DFT results

| Crystal | Symmetry | Case | Method | Remark | Result |
|---|---|---|---|---|---|
| SrNb4O6 | P4/mmm | interstitial B | DFT-r2SCAN | - | binding energy of one added B atom -0.06 eV; volume that one added B atom takes up 8.7 Å³; change of the cell's net moment with one B atom added 0.00 μB |
| Hf4CN3 | R-3m | interstitial B | DFT-r2SCAN | with one N atom pushed out of its site | binding energy of one added B atom -2.89 eV; volume that one added B atom takes up 14.0 Å³ |
| BaPtSi₂ | Pmmn | Bᵢ center | DFT-r2SCAN | - | binding energy of one added B atom -2.18 eV; volume that one added B atom takes up 13.1 Å³; change of the cell's net moment with one B atom added 0.00 μB |
| Rh₂WO₆ | P4₂/mnm | Bᵢ center | DFT-PBEsol | - | binding energy of one added B atom 0.92 eV; volume that one added B atom takes up 9.5 Å³; change of the cell's net moment with one B atom added 0.76 μB |
| Zr3Al3C5 | P63/mmc | interstitial B | DFT-r2SCAN | - | binding energy of one added B atom -3.34 eV; volume that one added B atom takes up 7.8 Å³; change of the cell's net moment with one B atom added 0.00 μB |
| Zr₂TaC₃ | I4/mmm | Bᵢ center | DFT-r2SCAN | - | binding energy of one added B atom -2.58 eV; volume that one added B atom takes up 8.4 Å³; change of the cell's net moment with one B atom added 0.00 μB |
| scandium oxide | R3̄c | Bᵢ center | DFT-r2SCAN | - | binding energy of one added B atom -4.70 eV; volume that one added B atom takes up 7.8 Å³; change of the cell's net moment with one B atom added 1 μB |
| Hf₈N₅ | P4̄m2 | Bᵢ center | DFT-r2SCAN | - | binding energy of one added B atom 1.26 eV; volume that one added B atom takes up 5.4 Å³; change of the cell's net moment with one B atom added 0.00 μB |
| rhodarsenide (Rh₂As) | - | Bᵢ center | DFT-r2SCAN | - | binding energy of one added B atom -0.42 eV; volume that one added B atom takes up 15.9 Å³; change of the cell's net moment with one B atom added 0.00 μB |
| Ca₂ScO₃ | Immm | Bᵢ center | DFT-r2SCAN | with the framework broken | binding energy of one added B atom -2.34 eV |
| TaRh₄Zn₃ | P4/mmm | Bᵢ center | DFT-r2SCAN | - | binding energy of one added B atom -1.58 eV; volume that one added B atom takes up 10.4 Å³; change of the cell's net moment with one B atom added 0.00 μB |
| YRuO3 | Pnma | interstitial B | DFT-r2SCAN | - | binding energy of one added B atom -0.86 eV; volume that one added B atom takes up 6.3 Å³; change of the cell's net moment with one B atom added 1 μB |
| PtS-type platinum(II) oxide | - | Bᵢ center | DFT-r2SCAN | - | binding energy of one added B atom -0.72 eV; volume that one added B atom takes up 13.8 Å³; change of the cell's net moment with one B atom added 0.00 μB |
| Co6Al19 | C2/m | interstitial B | DFT-r2SCAN | - | binding energy of one added B atom -1.19 eV; volume that one added B atom takes up 1.0 Å³; change of the cell's net moment with one B atom added 0.00 μB |
| Sc₁₁Ge₁₀ | I4/mmm | Bᵢ center | DFT-r2SCAN | - | binding energy of one added B atom -0.66 eV; volume that one added B atom takes up 8.1 Å³; change of the cell's net moment with one B atom added 0.00 μB |
| HgSb2 | P-3m1 | interstitial B | r2SCAN+rVV10 | sensitive to the k-mesh | binding energy of one added B atom -1.76 eV |